Simulation summary

According to r2SCAN+rVV10, the reaction C2H3O2* + H2O → AcOH + OH* at a full inhibitor layer of acetic acid (bound by AcOH + OH* → C2H3O2* + H2O; 4.1 per nm²) on amorphous TiO₂ with 4.1×10¹⁴ OH/cm² (supercell area of 1.46 nm²) (remark: one patch of a glass that a learned potential made) has a product-state length of the newly formed O–Ti bond of 2.15 angstrom.